Calculated properties

At the PBE0 level, ErNaF$_{4}$ (#141) shows an electronic permittivity of 2.10, a lowest optical vibration at Γ of -33 cm⁻¹ and a highest vibration at Γ, with the longitudinal shift of 476 cm⁻¹.
According to HSE06, on the structure from r2SCAN+U, clinopyroxene MnCaGe$_{2}$O$_{6}$ has an electronic permittivity of 3.32.